First-principles data

compound & case & method & maximum Hirshfeld spin population on a single terminal H atom bonded to the central Al & Hirshfeld spin population on the ethyldimethylamine ligand \\
\hline
gaseous AlH3(NEtMe2)⁺ & doublet, cation of: (ethyldimethylamine)trihydridoaluminium (DMEAA) & ωB97X-D3(BJ) & 0.33 & 0.04 \\